umangite (Cu3Se2), (001)-oriented surface, slab: large / RPBE / adsorption energy of H by RPBE: 0.43 eV / adsorption energy of CO by RPBE: -0.57 eV / adsorption energy of H less that of CO by RPBE: 1.00 eV
Ni2B (Cmce), (101) surface, no spin / r²SCAN / surface energy: 2.5 J/m²
Cu5In2Al3O10 (C2/m) / an optimally tuned hybrid (PBE-based) / tuned share of exact exchange at short range: 26.6 % / spread of the Wannier function that it's tuned on: 0.99 Å²
AgRhS2 (R3m) / HSE / volume: 18 Å³ per atom
Ir2TaO6 (P42/mnm) / r²SCAN / energy of formation: -1.7 eV per atom
Hf2Al (P6_3/mmc), (10-12)-oriented surface / r²SCAN / surface energy: 2.0 J/m²
BaAc2O4 (R-3m), (01-18) surface / r2SCAN+rVV10 / surface energy: 0.9 J/m²
Mn5Si3B (Cmc2_1), (100)-oriented surface / RPBE / adsorption energy of O by RPBE: -0.27 eV / adsorption energy of C by RPBE: 2.39 eV / adsorption energy of C less that of O by RPBE: 2.65 eV
double perovskite barium indium tantalate / r²SCAN / mean surface energy of the equilibrium shape: 1.28 J/m² / flatness of the equilibrium shape: 1 / elongation of the equilibrium shape: 1 / sphericity of the equilibrium shape: 0.95 / formation energy of a 5 nm particle: -2.836 eV per atom
Cu6Al7GeO15(OH) (Pm) / r2SCAN+U+rVV10 / barrier to sliding: 2.32 meV/Å² / barrier to sliding, at the harder gap if there are two: 2.32 meV/Å²
Fe6AlGe (P4/mmm) / r²SCAN / energy of formation: -0.1 eV per atom
Zn4Be16Se19 (I-4) / r2SCAN+rVV10 / bulk modulus: 75 GPa